c-boron nitride, Ni hopping between interstitial positions, path: the lowest for long-range travel, charge 0 / DFT (r2SCAN) (remark: it may have changed its form; not checked against measurements) / migration energy at -1% strain under uniaxial stress along [110], most favorable orientation 1.332 eV / migration energy at +1% strain under uniaxial stress along [110], most favorable orientation 1.343 eV